DFT (r2SCAN) run on Au₂CdSiTe₄ in I-42m, tetragonal finished: lowest zone-centre optic mode frequency (negative when imaginary) = 11.77 cm^-1
DFT (PBEsol) run on Ba₄O₇SW₂ in C2/m, monoclinic finished: lowest zone-centre optic mode frequency (negative when imaginary) = 78.81 cm^-1
hybrid DFT (HSE06) run on Hf3GaC in Pm-3m finished: lowest zone-centre optic mode frequency (negative when imaginary) = 105.2 cm^-1
PET-OMat-S (machine-learned potential) run on CoIr₂V in Pmmn, orthorhombic finished: lowest zone-centre optic mode frequency (negative when imaginary) = 100.0 cm^-1